First-principles data

When Mo-doped m-HfO2 (space group P21/c), 12.5% Mo and 6.25% charge-compensating vacancies on the cation sites (cell and ions relaxed to zero stress, single Hf26Mo4O64 SQS cell) is calculated with r²SCAN+rVV10, the effective coordination number of Mo is 4.5, the mean bond length of Mo is 1.853 Å, the effective coordination number of Hf is 6.6, the mean bond length of Hf is 2.117 Å, the effective coordination number of O is 2.9 and the mean bond length of O is 2.067 Å.